rev-vdW-DF2//r²SCAN+rVV10 gives Si₂Cl₆ on 2×1-reconstructed Si₀.₅Ge₀.₅(100) with both atoms of each dimer capped by one H (coverage 0.82 per nm², intact) (remark: not checked against measurements; one random arrangement of the alloy) an adsorption energy, negative when adsorption is favourable of -0.45 eV. RPBE//rev-vdW-DF2 predicts that Ir(EtCp)(cod) adsorbed on Ir(111) precovered with 0.6 (EtCp) per nm² (1.61 nm² cell, cod: 1,5-cyclooctadiene) (remark: the same calculation in rev-vdW-DF2 missed its lab check on clean surfaces) has a surface binding energy of the adsorbate, E_b (negative if bound) of 0.69 eV. RPBE//rev-vdW-DF2 gives CH₃CCH on the Co/Si-terminated (110) surface of CoSi₂ (remark: the same calculation in rev-vdW-DF2 missed its lab check) a surface binding energy of the adsorbate, E_b (negative if bound) of -1.69 eV and a reaction energy of formation from gaseous CH₄ and gaseous H₂ of 3.27 eV. ωB97M-V//r²SCAN+rVV10 predicts that dicobalt hexacarbonyl tert-butylacetylene adsorbed on bare α-quartz SiO2(0001), closed by siloxane bridges (coverage 0.70 per nm², intact) (remark: not checked against measurements) has an adsorption energy, negative when adsorption is favourable of -0.81 eV. rev-vdW-DF2//r²SCAN+rVV10 predicts that pyridine adsorbed on fluorinated wurtzite ZnO(10-10), with 11.9 F per nm² (coverage 0.75 per nm², intact) (remark: not checked against measurements; the surface is metastable, as it has a lower form; a bond of the surface opens) has an adsorption energy, negative when adsorption is favourable of -1.46 eV. HSE06-D3//r²SCAN+rVV10 gives Co(acac)2 adsorbed on hydroxylated α-Al2O3(0001), with 15.3 bridging OH per nm² (coverage 0.73 per nm², intact) (remark: not checked against measurements) an adsorption energy, negative when adsorption is favourable of -1.98 eV. HSE06-D3//r²SCAN+rVV10 predicts that HCOOH adsorbate on NH₂/NH-terminated β-Si₃N₄(0001) (6.0 NH₂ nm⁻², 6.0 NH nm⁻²) (coverage 0.67 per nm², intact) (remark: not checked against measurements) has an adsorption energy, negative when adsorption is favourable of -0.74 eV. rev-vdW-DF2 predicts that OH adsorbed on bare β-Mo2N(001) (coverage 0.69 per nm², intact) (remark: the same calculation in r2SCAN+rVV10 missed its lab check; the surface is metastable, as it has a lower form) has an adsorption energy, negative when adsorption is favourable of -4.01 eV.